First-principles data

G₀W₀@r2SCAN run on monoclinic ordered Hf0.5Zr0.5S3 (space group #6) finished: electrons' onset of fast impact ionisation by G0W0 = 6.19 eV, calculated band gap by G0W0, as the ionisation rates use it = 2.25 eV, holes' onset of fast impact ionisation by G0W0 = 4.5 eV, lifetime of electrons 15 eV above the conduction bottom by G0W0 = 0.60 fs
G₀W₀@r2SCAN run on rhombohedral HgInGa3As4S (space group #160) finished: electrons' onset of fast impact ionisation by G0W0 = 5.86 eV, calculated band gap by G0W0, as the ionisation rates use it = 0.46 eV, holes' onset of fast impact ionisation by G0W0 = 4.5 eV, lifetime of electrons 15 eV above the conduction bottom by G0W0 = 0.56 fs